DFT results

According to r2SCAN, the (100) surface of Hf2IrSi2 in Immm (3.8 Å film) has a work function of 4.36 eV.